compound & space group & case & method & result \\
\hline
(1 0 0)-oriented CsCl-type AlRh surface & - & half a layer of Al termination above Rh & DFT-r2SCAN & work function 4.2 eV \\
(1 0 1)-oriented SnAuCu surface & I4/mmm, tetragonal & half a layer of Cu termination above Au & DFT-r2SCAN & tensile surface stress averaged over directions 0.1 N/m \\